Computed values

With DD-RSH-CAM, we obtain for a Se atom occupying a N lattice site (Se_N) in Al7ScN8 [#8] (ordered-alloy cell, site 2a, Al coordination number 4, mean interatomic distance to these Al atoms 1.94 Å) a nearest-neighbour Se–Al distance, charge state +1 of 2.33 Å and a Se displacement from the ideal lattice site, charge state +1 of 0.11 Å.